First-principles data

crystal & symmetry & system & method & remark & result & measured \\
\hline
GeSi9C4 & Cm & +1.5% biaxial strain in the (100) plane & GGA-PBEsol & - & mean density of states in a window of roughly ±0.4 eV centred on E$_{F}$ 0.129 states/eV per atom; strain energy 5.546 meV/atom; average in-plane stress (tensile positive) 4.191 GPa & - \\
Ni$_{8}$GeSi$_{7}$ & #6 & +3% biaxial strain in the (100) plane & LAK & - & mean density of states in a window of roughly ±0.4 eV centred on E$_{F}$ 0.314 states/eV per atom & - \\
Nb2WMoSe8 & Imm2 & - & PBE+D3(BJ) & - & mean density of states in a window of roughly ±0.4 eV centred on E$_{F}$ 0.396 states/eV per atom & - \\
Ca$_{3}$Cu$_{2}$O$_{4}$Cl$_{2}$ & #139 & +1% biaxial strain in the (001) plane, other dimensions held & GGA-PBEsol & doubtful & mean density of states in a window of roughly ±0.4 eV centred on E$_{F}$ 0.155 states/eV per atom & - \\
Zr2NbN3 & C2/c & - & GGA-PBE & - & mean density of states in a window of roughly ±0.4 eV centred on E$_{F}$ 0.362 states/eV per atom; total energy with respect to the Immm-ordered phase -1.997 meV/atom & - \\
molybdenum dioxide (MoO$_{2}$) & #102 & on the lattice of MnO2 & PBEsol+U & - & mean density of states in a window of roughly ±0.4 eV centred on E$_{F}$ 0.583 states/eV per atom & - \\
La2Ag3Cu3Al4 & Amm2 & - & LDA & - & mean density of states in a window of roughly ±0.4 eV centred on E$_{F}$ 0.455 states/eV per atom & - \\
Ti$_{2}$IrNiSi$_{2}$ & #11 & -1.5% uniaxial strain along [001] & GGA-PBE & doubtful: the average over energy may be far from the value at the Fermi level itself, and can even change the other way & mean density of states in a window of roughly ±0.4 eV centred on E$_{F}$ 0.679 states/eV per atom & - \\
HfZrTi$_{2}$Si$_{8}$ & #21 & +1.2% shear strain between [100] and [001] & LAK & - & mean density of states in a window of roughly ±0.4 eV centred on E$_{F}$ 0.307 states/eV per atom & - \\
ZrTa$_{2}$C$_{3}$ & #71 & - & LDA & - & mean density of states in a window of roughly ±0.4 eV centred on E$_{F}$ 0.295 states/eV per atom & - \\
Zr$_{3}$Al$_{3}$C$_{5}$ & #194 & at 4.5 GPa & r²SCAN & - & mean density of states in a window of roughly ±0.4 eV centred on E$_{F}$ 0.084 states/eV per atom & - \\
Co2Ir & I4/mmm & at 2.5 GPa & GGA-PBEsol & - & mean density of states in a window of roughly ±0.4 eV centred on E$_{F}$ 1.336 states/eV per atom; largest on-site spin moment 1.456 μB & - \\
HfTi4S3Se7 & P3m1 & - & r2SCAN+D3(BJ) & - & mean density of states in a window of roughly ±0.4 eV centred on E$_{F}$ 0.184 states/eV per atom & - \\
TaZr$_{2}$Si$_{3}$C$_{6}$ & #156 & - & GGA-PBE & doubtful: the average over energy may be far from the value at the Fermi level itself, and can even change the other way & mean density of states in a window of roughly ±0.4 eV centred on E$_{F}$ 0.185 states/eV per atom & - \\
barium iron niobate (Ba$_{2}$FeNbO$_{6}$) & #123 & P4/mmm order with 33% unlike pairs & revTPSS & not the ground state & mean density of states in a window of roughly ±0.4 eV centred on E$_{F}$ 0.196 states/eV per atom; spin polarization P close to the Fermi level -40.78 %; largest on-site spin moment 3.663 μB & - \\
Al$_{3}$In$_{3}$N$_{4}$P$_{2}$ & #38 & - & LDA & doubtful: the average over energy may be far from the value at the Fermi level itself, and can even change the other way & mean density of states in a window of roughly ±0.4 eV centred on E$_{F}$ 0.167 states/eV per atom & - \\
HfTi4Se10 & P-3m1 & +2.4% biaxial strain in the (0001) plane & optB88-vdW & - & mean density of states in a window of roughly ±0.4 eV centred on E$_{F}$ 0.281 states/eV per atom; strain energy 10.47 meV/atom; average in-plane stress (tensile positive) 2.916 GPa & - \\
HfZrSi$_{4}$ & #51 & +0.5% biaxial strain in the (010) plane & GGA-PBEsol & - & mean density of states in a window of roughly ±0.4 eV centred on E$_{F}$ 0.251 states/eV per atom & - \\
Li7Sn2 & Cmmm & +0.5% uniaxial strain along [010] & r²SCAN & - & mean density of states in a window of roughly ±0.4 eV centred on E$_{F}$ 0.143 states/eV per atom & - \\
RuV3O8 & Cmmm & - & GGA-PBEsol & - & mean density of states in a window of roughly ±0.4 eV centred on E$_{F}$ 0.544 states/eV per atom; spin polarization P close to the Fermi level 21.53 % & - \\
HfPb$_{5}$C$_{3}$Ge$_{3}$ & #156 & - & GGA-PBE & - & mean density of states in a window of roughly ±0.4 eV centred on E$_{F}$ 0.479 states/eV per atom & - \\
TaMo2C3 & P-6m2 & - & LDA & - & mean density of states in a window of roughly ±0.4 eV centred on E$_{F}$ 0.400 states/eV per atom & - \\
TaW3Se8 & Pmm2 & +3% biaxial strain in the (010) plane & PBE+D3(BJ) & doubtful & mean density of states in a window of roughly ±0.4 eV centred on E$_{F}$ 0.249 states/eV per atom & - \\
AlB$_{3}$N$_{3}$P & #8 & - & LDA & - & mean density of states in a window of roughly ±0.4 eV centred on E$_{F}$ 0.117 states/eV per atom & - \\
Al$_{4}$Hf$_{3}$C$_{6}$ & #166 & +1.5% biaxial strain in the (0001) plane & GGA-PBE & - & mean density of states in a window of roughly ±0.4 eV centred on E$_{F}$ 0.144 states/eV per atom & - \\
Pt$_{2}$Al$_{9}$ & #14 & +0.75% biaxial strain in the (001) plane & GGA-PBEsol & - & mean density of states in a window of roughly ±0.4 eV centred on E$_{F}$ 0.277 states/eV per atom; average in-plane stress (tensile positive) 1.777 GPa & - \\
iron (Fe) & #139 & - & LDA & - & mean density of states in a window of roughly ±0.4 eV centred on E$_{F}$ 1.455 states/eV per atom; largest on-site spin moment 1.244 μB & Fe (γ (fcc), Fm-3m): ordered moment = 0.7 μB (for Fe, approximate, metastable γ-Fe at low temperature) \\
AgCuIn & #8 & - & PBE+D3 & - & mean density of states in a window of roughly ±0.4 eV centred on E$_{F}$ 0.227 states/eV per atom & - \\
InCuO & #39 & - & GGA-PBEsol & - & mean density of states in a window of roughly ±0.4 eV centred on E$_{F}$ 0.203 states/eV per atom & - \\
Pb3P2As4Br4 & P3m1 & on the lattice of Pb3P2As4I4 & rev-vdW-DF2 & doubtful & mean density of states in a window of roughly ±0.4 eV centred on E$_{F}$ 0.481 states/eV per atom & - \\
NbNi9Al2 & P4/mmm & - & rSCAN & doubtful & mean density of states in a window of roughly ±0.4 eV centred on E$_{F}$ 0.472 states/eV per atom & - \\
In$_{2}$Al$_{4}$N$_{5}$P & #156 & +1% biaxial strain in the (0001) plane & GGA-PBE & - & mean density of states in a window of roughly ±0.4 eV centred on E$_{F}$ 0.040 states/eV per atom & - \\